First-principles data

r²SCAN run on a-InGaZnO (In:Ga:Zn = 1:3:6), In atom (neighbours O at 2.03, 2.06, 2.10 and 2.13 Å; nearest metal Zn at 2.96 Å; 4.64 Å from the defect) at an O vacancy holding one H (charge 0; as H on metal; the missing O was bonded to 1 Ga and 3 Zn; nearest metals Zn at 1.6 Å, Ga at 1.8 Å, Zn at 2.2 Å, Zn at 2.7 Å and Zn at 3.5 Å) (remark: a learned potential made the glass; this form is never the stable one in HSE06) finished: site-projected s spin magnetisation (PAW sphere) = 0.007 electrons, p-projected spin density integrated over the atomic PAW sphere = 0.003 electrons, l = 2 spin population in the atom's PAW augmentation sphere = 0.000 electrons
r²SCAN run on a-InGaZnO (In:Ga:Zn = 4:2:3), In atom (neighbours O at 2.07, 2.09, 2.14, 2.24 and 2.28 Å; nearest metal In at 3.23 Å; 2.23 Å from the defect) at an O vacancy with one H 3.5 Å away (charge 0; as H on metal; the missing O was bonded to 1 In, 1 Ga and 2 Zn; the metals nearest to the vacant site are In at 1.7 Å, In at 2.2 Å, In at 2.3 Å, Zn at 2.9 Å and Ga at 3.4 Å) (remark: a learned potential made the glass; this form is never the stable one in HSE06) finished: site-projected s spin magnetisation (PAW sphere) = 0.002 electrons, p-projected spin density integrated over the atomic PAW sphere = 0.005 electrons, l = 2 spin population in the atom's PAW augmentation sphere = 0.006 electrons
r²SCAN run on amorphous InZnO_x (In/Zn = 2/1), O atom (neighbours In at 2.13 Å (which has 4 O), In at 2.14 Å (5 O), In at 2.19 Å (6 O), In at 2.23 Å (6 O); 3.53 Å from the defect) at an O vacancy holding one H (charge 0; as H on metal; the missing O was bonded to 2 In and 1 Zn; nearest metals In at 2.1 Å, In at 2.2 Å, Zn at 2.8 Å, In at 3.5 Å and Zn at 3.7 Å) (remark: a learned potential made the glass; it may ionize in a larger cell; this form is never the stable one in HSE06) finished: site-projected s spin magnetisation (PAW sphere) = 0.006 electrons, p-projected spin density integrated over the atomic PAW sphere = 0.053 electrons
HSE06 on r²SCAN geometries run on amorphous Ga₂O₃ (a-Ga₂O₃), O atom (neighbours Ga at 1.84 Å (which has 4 O), Ga at 1.86 Å (4 O), Ga at 1.89 Å (4 O); 3.93 Å from the defect) at an O vacancy holding one H (charge 0; as H on metal; the missing O was bonded to 3 Ga; nearest metals Ga at 1.5 Å, Ga at 2.0 Å, Ga at 3.0 Å, Ga at 3.2 Å and Ga at 3.3 Å) (remark: a learned potential made the glass; this form is never the stable one in HSE06) finished: site-projected s spin magnetisation (PAW sphere) = 0.009 electrons, p-projected spin density integrated over the atomic PAW sphere = 0.068 electrons
HSE06 on r²SCAN geometries run on amorphous In-Ga-Zn oxide (In:Ga:Zn = 3:1:1), O atom (neighbours Ga at 1.84 Å (which has 3 O), In at 2.10 Å (6 O), In at 2.17 Å (5 O); 3.07 Å from the defect) at an O vacancy with one H 2.9 Å away (charge 0; as H on metal; the missing O was bonded to 2 In, 1 Ga and 1 Zn; the metals nearest to the vacant site are Ga at 1.6 Å, In at 2.2 Å, In at 2.3 Å, Zn at 2.4 Å and Ga at 3.2 Å) (remark: a learned potential made the glass; the structure isn't a minimum in HSE06; it may ionize in a larger cell; this form is never the stable one in HSE06) finished: site-projected s spin magnetisation (PAW sphere) = 0.005 electrons, p-projected spin density integrated over the atomic PAW sphere = 0.047 electrons